Calculated properties

Ta3SiGe4 [P-43m] by MACE-MPA-0 (machine-learned potential) -> E_form 0.9 eV per atom